Calculated properties

Q: What does PBE+D3(BJ) give for the neutral point defect V_Pt (next to 2 S, 4 Se and 2 Ta) in Pt3S2Se6Ta [No. 6] (cell size N_atoms = 36)?
A: The mean outward displacement of first-shell atoms from the defect site is -0.060 Å and the largest host-atom relaxation distance is 0.543 Å.

Task: estimate the PBE+D3(BJ) result for the neutral point defect Ga_Se (site 2 of 2) in Ga2SSe [No. 156] (cell size N_atoms = 32).
Answer: mean outward displacement of first-shell atoms from the defect site 0.100 Å and largest host-atom relaxation distance 0.139 Å

Q: What does PBE+D3(BJ) give for a neutral Se vacancy in VSe2 [P-3m1] (24-atom cell)?
A: The mean outward displacement of first-shell atoms from the defect site is 0.334 Å and the largest host-atom relaxation distance is 0.380 Å.

Task: estimate the PBE result for a neutral Al vacancy in Al2PAs [P-4m2] (32-atom cell).
Answer: mean outward displacement of first-shell atoms from the defect site -0.075 Å and largest host-atom relaxation distance 0.195 Å

Q: What does PBEsol give for a neutral V vacancy in VGe3 [Pm-3n] (32-atom cell)?
A: The mean outward displacement of first-shell atoms from the defect site is 0.013 Å and the largest host-atom relaxation distance is 0.016 Å.

Q: What does PBEsol give for the neutral point defect V_Si (site 1 of 3) in Ge5Si3 [No. 156] (cell size N_atoms = 32)?
A: The mean outward displacement of first-shell atoms from the defect site is -0.259 Å and the largest host-atom relaxation distance is 0.576 Å.

Q: What does PBE give for a neutral Nb vacancy in KNbO3 [Pm] (30-atom cell)?
A: The mean outward displacement of first-shell atoms from the defect site is -0.184 Å and the largest host-atom relaxation distance is 0.910 Å.

Q: What does PBE give for the neutral point defect V_N (site 3 of 3) in InN8Sc7 [No. 12] (cell size N_atoms = 32)?
A: The mean outward displacement of first-shell atoms from the defect site is 0.049 Å and the largest host-atom relaxation distance is 0.255 Å.

Q: What does r2SCAN+D3(BJ) give for the neutral point defect S_W (next to 6 S) in S3SeW2 [No. 156] (cell size N_atoms = 24)?
A: The mean outward displacement of first-shell atoms from the defect site is 0.050 Å and the largest host-atom relaxation distance is 0.141 Å.

Q: What does PBEsol give for the neutral point defect V_Rb in alpha-C2N3Rb (cell size N_atoms = 24)?
A: The mean outward displacement of first-shell atoms from the defect site is 0.224 Å and the largest host-atom relaxation distance is 0.479 Å.

Q: What does PBEsol give for the neutral point defect V_Ta in C2NbTa [No. 156] (cell size N_atoms = 36)?
A: The mean outward displacement of first-shell atoms from the defect site is 0.185 Å and the largest host-atom relaxation distance is 0.205 Å.

Q: What does PBE give for the neutral point defect Ga_As (next to 1 Al and 3 Ga) in CuPt-ordered AlAs2Ga (cell size N_atoms = 64)?
A: The mean outward displacement of first-shell atoms from the defect site is 0.003 Å and the largest host-atom relaxation distance is 0.056 Å.